Calculated properties

TlInO2Cl2 (Pmm2), species: O2, start: crystal / r2SCAN+rVV10 (remark: the crystal is unstable) / reaction energy for O2 evolution -0.64 eV per molecule
MoW3B4 (No. 38) / DFT (r2SCAN) / E_f -0.41 eV per atom
MgCa2Si2O7 (No. 14) / DFT (r2SCAN) / net magnetic moment μ 0.00 Bohr magnetons per atom
Be2PN3 (Imm2), no spin / DFT (PBE) / average volume per atom 7.9 Å^3/atom
YPd2 (Fd-3m) / DFT (r2SCAN) / average volume per atom 18.7 Å^3/atom
KCs2P (No. 216) / DFT (r2SCAN) / crystallographic density D_x 3.69 g/cm³ / energy relative to the most stable decomposition products 52 meV atom⁻¹ / cohesive energy E_c 1.67 eV per atom
Pb2Cl3F (No. 132) / hybrid DFT (HSE06) / average volume per atom 26.0 Å^3/atom
Cd3AsAt3 (No. 38) / r2SCAN+rVV10 / energy relative to the most stable decomposition products 15 meV atom⁻¹